Compound; Symmetry; Case; Method; Remark; Result; experimental value
Pt5Cu3; Cmmm; -; HSE12s; -; cell volume per atom 14 A^3/atom; -
BiNS2Cl6; Immm; -; SOGGA11-X; -; calculated smallest direct gap 3.353 eV; -
LiNbRuGe; F-43m; -; HSE06; -; "calculated smallest direct gap 1.967 eV; harmonic average of the effective mass of holes over crystal directions 0.525 m₀"; -
monoclinic Li6Sr4TaNbN8; C2, no. 5; -; PBEsol; -; "crystallographic density D_x 4.619 g/cm3; nearest-neighbor distance averaged over all atoms 2.099 Å; a 10.77 Å; unit cell dimension b 5.553 Å; unit cell dimension c 10.74 Å; lattice angle β of the conventional cell 119.4 °"; -
orthorhombic HfO2; Pbcn, no. 60; -0.75% uniaxial strain along [001]; evGW@r2SCAN; -; calculated E_g 7.4 eV; unstrained HfO2 (phase not stated): band gap = 5.65 eV (indirect)
monoclinic VSn2S4Se2; C2/m, no. 12; on the lattice of TaSn2S4Se2; vdW-DF; -; net magnetic moment μ 0.1 μB/atom; -
tetragonal YSb2O4Cl; P4/mmm, no. 123; -; N12; without LO-TO splitting; maximum zone-center phonon frequency (no LO-TO splitting) 561 1/cm; -
monoclinic Mg2CrTaN4; P2/m, no. 10; +0.75% uniaxial strain along [100]; PBEsol; -; cell volume per atom 10 A^3/atom; -